V2WMoS8 [P3m1], neutral S vacancy (site 6 of 8), 36-atom cell, from the pure elements by r²SCAN+D3(BJ) => formation enthalpy 3.51 eV